DFT results

## Pb<sub>3</sub>(SeO<sub>3</sub>)<sub>2</sub>I<sub>2</sub> [C2/c]
r2SCAN results
distance to the next valence band: 0.00 eV

## C16H15N3OS [P-1]
r2SCAN+rVV10 results
distance to the next valence band: 0.00 eV

## K<sub>3</sub>(S<sub>2</sub>O<sub>7</sub>)(HSO<sub>4</sub>) [P2<sub>1</sub>/c]
r2SCAN results
distance to the next valence band: 0.00 eV

## FrAtBr<sub>2</sub> [R-3m]
r2SCAN+rVV10 results
distance to the next valence band: 0.26 eV